Compound; Space group; Case; Theory; Remark; Result
Ta5AlSi2; I4/mcm; neutral H interstitial, 32-atom cell, from the pure elements; PET-MAD-S 1.6 (machine-learned potential); -; formation energy -0.3 eV
orthorhombic MoTaW2; Imm2, #44; neutral missing Mo atom (V_{Mo}), 36-atom cell, μ_i = μ_i(pure element); BEEF-vdW; doubtful: it includes the strain energy of another functional's geometry; formation energy 4.2 eV
tetragonal BaLaNiO6Ru; I-4, #82; (100) surface, 11.1 Å slab; r2SCAN+rVV10; -; net magnetic moment 0.5 μB/atom
tetragonal Al4Pd5Ta; P4/mmm, #123; (110) surface, 8.4 Å slab; optPBE-vdW; doubtful: it includes the strain energy of another functional's geometry; surface energy 1.4 J/m2